Simulation summary

Calculations on the etch step (*O)3Ge(OH) + HF(g) + H2O(g) → (*O)3GeF + H2O(g) + H2O(g) (HF replacing OH, with H2O as the proton's relay; Ge in place of the reacting Si atom) on α-cristobalite SiO2(101) with 4.9 single silanols per nm² (1.63 nm² cell) with r2SCAN+rVV10 (remark: this method missed its lab check on barriers; a lower path may exist) yield an E(TS) − E(adsorbed reactants) of 0.66 eV, a saddle-point energy relative to the separated-reactant asymptote of -0.70 eV, an E(TS) − E(adsorbed products) of 0.50 eV and an effective barrier (largest energy rise from an earlier to a later state along the pathway, including desorption) of 1.27 eV. Calculations on the dissociative (e,2e) reaction of gas-phase ScF yielding Sc⁺ and atomic F with CCSD(T)//ωB97X-D3(BJ) (remark: not checked against measurements) yield a 0 K thermochemical threshold energy of 12.83 eV. Calculations on the point defect Si_Hf in monoclinic hafnium oxide [P21/c, monoclinic] (charge -1, C1 symmetry, local vibrational mode: the 2nd highest of 2, mainly a stretch of O-Si) with r2SCAN meta-GGA (remark: its lab check passed, but had no case like this; may lie within the host's longitudinal optical band) yield a harm. freq. of 844 cm^-1 and a harmonic vibrational frequency with silicon-30 substituted for the defect's silicon-28 atom of 838 cm^-1. With r2SCAN on HSE06 geometries, we obtain for the point defect Ca_In in cubic indium oxide (charge +1, spin 1, on the In site with 6 O at a mean 2.18 Å, about Ci symmetry, nucleus: In with 6 O at 2.14 to 2.20 Å, 2.15 Å from the atom with the most spin, mean of 2 alike) (remark: a lower, rearranged state exists) a quadrupolar coupling constant CQ of ¹¹⁵In of -76.2 MHz and a spin density integrated over the atom's Voronoi cell of -0.009 electrons. Calculations on an In atom (bonded to 4 O; 2.71 Å from the defect) at interstitial H (charge -1; as a hydroxyl; nearest metals Zn at 2.5 Å, In at 2.7 Å, In at 2.7 Å, Ga at 2.9 Å and Ga at 3.6 Å) in a-InGaZnO4 at a low density of 4.75 g/cm³ with LAK on r2SCAN geometries (remark: such values missed their lab check, which had only other elements; a learned potential made the glass; it may ionize in a larger cell; metals trap two of the electrons, and in HSE06 such forms are almost never as stable as charge +1) yield a ¹¹⁵In NQCC (C_Q) of -260 MHz. With TASK on r2SCAN geometries, we obtain for Sb-substituted InGaZnO4 (R3m, 11.1% of the Zn sublattice, 1.4×10²¹ cm⁻³) (ordered uncharged dopants in a crystal with separate gallium and zinc layers, r2SCAN-optimized lattice of the undoped material, spin-orbit effects ignored) (remark: not checked against measurements) an EF relative to the CB edge (undoped host, equal number of excess electrons, jellium countercharge) of 1.262 eV. Calculations on MoOF4 adsorbed on a full inhibitor layer of acetic acid (bound by AcOH + NH2* → C2H3O2* + NH3; 4.3 per nm²), less one molecule per cell, on amorphous Si3N4 with surface densities of 4.3 NH2 and 4.3 NH per nm² (surface cell area 1.16 nm², p = 10 Pa) with transition-state theory on r2SCAN+rVV10 (remark: not checked against measurements; one patch of a glass that a learned potential made; the slab has a lower form; with estimated vibrations) yield a log10 of the equilibrium site occupancy (fraction of sites) by the intact molecule at 400 °C, neglecting reactions of -3.5. Calculations on Mo(C6H6)2 adsorbed on Mo(110) precovered with 11.4 O per nm² (1.75 nm² cell) with r2SCAN+rVV10//rev-vdW-DF2 (remark: the same calculation in rev-vdW-DF2 missed its lab check on clean surfaces; includes a transfer of charge that depends on the cell, and is probably overstated; the layer has a lower arrangement that the search missed; it binds differently on the clean surface) yield a change in adsorption energy relative to the clean surface (positive = weaker binding) of 0.15 eV. Calculations on the Al + Ar system (two neutral atoms in free space) (lowest potential curve found, separated-atom asymptote set to zero) with scalar-relativistic MP2 (remark: not checked against measurements) yield an interaction potential at an internuclear distance of 1 Å of 75.47 eV, an interaction potential at an internuclear distance of 1.1 Å of 52.21 eV, an interaction potential at an internuclear distance of 1.2 Å of 35.47 eV, an interaction potential at an internuclear distance of 1.3 Å of 23.94 eV, an interaction potential at an internuclear distance of 1.4 Å of 16.20 eV and an interaction potential at an internuclear distance of 1.5 Å of 11.06 eV. Calculations on one N2 molecule on free-standing monolayer 1H-MoS2 with one Mo vacancy with HSE06-D3(BJ) on r2SCAN+rVV10 geometries (remark: r2SCAN+rVV10 missed its lab check on the few such cases measured; the gas bonds to the opening on its way, and may stay there; partly strain, at r2SCAN+rVV10's lattice constant) yield an energy of the penetration transition state with respect to the free gas of 3.11 eV and an energy difference between the permeation transition state and the physisorbed state of 3.25 eV. With HSE06-D3(BJ)//r2SCAN+rVV10, we obtain for the reaction Ni(SMe2)2* + 2 Cl* → Ni vacancy + NiCl2(SMe2)2(g) at a top Ni atom (originally bonded to 5 Cl) on NiCl2(10-14) (1.44 nm² cell) (remark: not checked against measurements; another spin state is close in energy) an E_des of the etch product of 2.78 eV. With r2SCAN+rVV10, we obtain for a fully strained (unrelaxed in-plane) epitaxial Ni layer on V(100) (1-ML overlayer) (remark: the slab's magnetism may be an artefact) a surface work function of 4.72 eV, a nearest-neighbour distance between first-layer atoms and substrate V atoms of 2.44 Å, a Bader atomic charge averaged over the first layer of -0.68 e, an abs(μ_spin) per atom (Hirshfeld, top layer) of 0.09 μB and a d-band center of the top layer relative to the Fermi level of -1.72 eV.